DFT results

We ran r2SCAN+rVV10//rev-vdW-DF2 on the reaction cyclo[CH2CH2CH2CH2CH2CH2CH2CH]* → cyclo[CH2CH2CH2CH2CH2CH2CHCH]* + H* on Rh(100) (remark: not checked against measurements) and found that its reaction energy E$_{rxn}$, non-interacting separate adsorbates is -0.73 eV.